Calculated properties

[optB88-vdW] Sc5As4S in I4/m, No. 87, P(As), substituted fraction x = 1/16: D(E) averaged from about 0.4 eV below to about 0.4 eV above EF = 0.257 states/eV per atom
[PBEsol] CoPtNi6 in P-6m2: a = 5.010 Å, c = 4.086 Å